DFT results

* triclinic AsP7 [P1, No. 1]: HSE06 average volume per atom 20 Å³/atom